Task: estimate the optB88-vdW result for orthorhombic Nb1 W1 (space group Amm2, No. 38) (uniaxial strain ∥ [001]: -1.6%).
Answer: density of states within about 0.2 eV of the Fermi level 0.614 states/eV per atom

Task: estimate the mBEEF result for orthorhombic Cu1 Mn3 (space group Pmmn, No. 59) (uniaxial strain ∥ [001]: -2.25%) (remark: doubtful).
Answer: density of states within about 0.2 eV of the Fermi level 0.780 states/eV per atom, spin polarisation near the Fermi level -36.93 % and largest spin moment on one atom 2.932 μB

Q: What does SCAN give for trigonal Hf2 Ni3 Si4 (space group P3̄m1, No. 164)?
A: The density of states within about 0.2 eV of the Fermi level is 0.327 states/eV per atom.

Q: What does DFT (r2SCAN) give for hexagonal Al3 Pt2 U1 (space group P6/mmm, No. 191) (remark: not the ground state)?
A: The density of states within about 0.2 eV of the Fermi level is 0.555 states/eV per atom, the spin polarisation near the Fermi level is 33.65 % and the largest spin moment on one atom is 2.384 μB.

Task: estimate the rev-vdW-DF2 result for tetragonal Al2 Cr5 Ti1 (space group P4̄m2, No. 115) (same cell size and shape as TiCr₅Ga₂).
Answer: density of states within about 0.2 eV of the Fermi level 0.782 states/eV per atom

Q: What does hybrid DFT (HSE06) give for rhombohedral C3 N1 V2 Zr2 (space group R3̄m, No. 166)?
A: The density of states within about 0.2 eV of the Fermi level is 0.255 states/eV per atom.

Q: What does DFT-PBEsol give for rhombohedral F6 Na1 Rh1 (space group R3̄, No. 148)?
A: The density of states within about 0.2 eV of the Fermi level is 0.898 states/eV per atom, the spin polarisation near the Fermi level is -100 % and the largest spin moment on one atom is 1.190 μB.

Task: estimate the DFT (r2SCAN) result for Si3Ge6C (space group R3m) (+1% uniaxial strain along [0001]).
Answer: density of states within about 0.2 eV of the Fermi level 0.052 states/eV per atom, energy relative to the unstrained cell 1.127 meV/atom and uniaxial stress, positive in tension 1.891 GPa

Task: estimate the LDA (VWN) result for orthorhombic Co1 Ni4 Pt3 (space group Imm2, No. 44) ((100) in-plane biaxial strain of +2%).
Answer: density of states within about 0.2 eV of the Fermi level 1.419 states/eV per atom, spin polarisation near the Fermi level -53.45 % and largest spin moment on one atom 1.867 μB

Task: estimate the EV93 result for orthorhombic S2 Ta1 (space group Fmm2, No. 42).
Answer: density of states within about 0.2 eV of the Fermi level 0.754 states/eV per atom and mean Fermi velocity 2.668 10⁵ m/s

Q: What does DFT (r2SCAN) give for rhombohedral Cu1 O3 Sc1 (space group R3̄c, No. 167) (same cell size and shape as GdCuO₃)?
A: The density of states within about 0.2 eV of the Fermi level is 0.290 states/eV per atom.

Q: What does hybrid DFT (HSE06) give for trigonal Al2 C2 Cr1 Ta3 (space group P3m1, No. 156) ((0001) in-plane biaxial strain of +2%)?
A: The density of states within about 0.2 eV of the Fermi level is 0.284 states/eV per atom, the energy relative to the unstrained cell is 12.68 meV/atom and the mean in-plane stress, positive in tension is 6.925 GPa.

Task: estimate the OFR2 result for tetragonal Pd6 Sc1 Ti1 (space group P4/mmm, No. 123) ((001) in-plane biaxial strain of -2%) (remark: doubtful).
Answer: density of states within about 0.2 eV of the Fermi level 0.428 states/eV per atom

Q: What does DFT (r2SCAN) give for tetragonal Al1 Mg2 Sc1 (space group I4/mmm, No. 139) (same cell size and shape as Mg₂ScZn)?
A: The density of states within about 0.2 eV of the Fermi level is 0.521 states/eV per atom.

Q: What does DFT (LDA) give for monoclinic ordered In₀.₅Al₀.₅Sb (space group Cm, No. 8)?
A: The density of states within about 0.2 eV of the Fermi level is 0.419 states/eV per atom and the mean Fermi velocity is 9.070 10⁵ m/s.

Task: estimate the MS-PBEl result for trigonal Ag4 Au5 Sb1 (space group P3m1, No. 156).
Answer: density of states within about 0.2 eV of the Fermi level 0.266 states/eV per atom

Task: estimate the DFT-PBEsol result for CaNi2Sb2 (space group I4/mmm).
Answer: density of states within about 0.2 eV of the Fermi level 0.475 states/eV per atom

Q: What does DFT (r2SCAN) give for WC-type WN (strained +2.25% in shear between [0001] and [11̄00])?
A: The density of states within about 0.2 eV of the Fermi level is 0.499 states/eV per atom, the mean Fermi velocity is 7.184 10⁵ m/s, the energy relative to the unstrained cell is 1.787 meV/atom and the shear stress is 2.645 GPa.

Q: What does optB86b-vdW give for monoclinic Ag1 Pd5 (space group C2/m, No. 12)?
A: The density of states within about 0.2 eV of the Fermi level is 1.726 states/eV per atom.

Q: What does DFT (LDA) give for cubic Co1 Cr1 Mn2 (space group Fm3̄m, No. 225) ((110) in-plane biaxial strain of +0.8%) (remark: doubtful)?
A: The density of states within about 0.2 eV of the Fermi level is 0.617 states/eV per atom, the mean Fermi velocity is 2.746 10⁵ m/s, the spin polarisation near the Fermi level is 31.73 %, the largest spin moment on one atom is 2.027 μB, the magnetocrystalline anisotropy (positive for an easy axis) is -0.002 meV/atom and the magnetocrystalline anisotropy per volume (positive for an easy axis) is -0.027 MJ/m³.

Q: What does DFT (r2SCAN) give for tetragonal Cd1 Pb2 Te3 (space group I4/mmm, No. 139) (same cell size and shape as Hg₂CdTe₃)?
A: The density of states within about 0.2 eV of the Fermi level is 0.127 states/eV per atom.

Q: What does DFT (LDA) give for cubic Cr1 Ge1 V6 (space group Pm3̄, No. 200)?
A: The density of states within about 0.2 eV of the Fermi level is 0.869 states/eV per atom.

Q: What does DFT-PBEsol give for trigonal C1 Hf6 N2 (space group P3̄1m, No. 162)?
A: The density of states within about 0.2 eV of the Fermi level is 0.867 states/eV per atom.

Q: What does TM give for CdZr3S (space group Cmcm)?
A: The density of states within about 0.2 eV of the Fermi level is 0.902 states/eV per atom.